First-principles data

Task: estimate the PET-OMat-S (machine-learned potential) result for tetragonal Y2PdMn3Ga4 (P-4m2, #115).
Answer: mean atomic volume 18.3 Å³/atom

Q: What does r2SCAN give for tetragonal CoGe2 (I4/mcm, #140)?
A: The mean density of states in a window of roughly ±0.2 eV centred on EF is 0.395 states/eV per atom.

Task: estimate the MACE-MPA-0+D3(BJ) (machine-learned potential) result for CdHgZn2Te4 (Aem2) (Cm order with 62% unlike pairs).
Answer: bulk elastic modulus 47 GPa

Q: What does PBEsol give for Mn5GaAl4 (P4/mmm)?
A: The min. optical phonon freq. at Γ (imag. as negative) is 92.28 1/cm.

Q: What does PET-OMat-S (machine-learned potential) give for RuCo (Pmma) (remark: without LO-TO splitting)?
A: The top zone-centre optical mode is 254 1/cm.

Task: estimate the PBEsol result for orthorhombic TlPbI2Br (Pmmm, #47) (1 GPa).
Answer: mean atomic volume 38.7 Å³/atom

Task: estimate the HSE06 result for AgMn2SbTe4 (I-42m) (remark: not the ground state).
Answer: mean atomic volume 34.9 Å³/atom

Q: What does HSE06 give for monoclinic ordered Mg0.5Cd0.5Cu2P2 (C2/m, #12) (remark: doubtful: it includes the strain energy of another functional's geometry)?
A: The formation energy per atom is -0.04 eV/atom.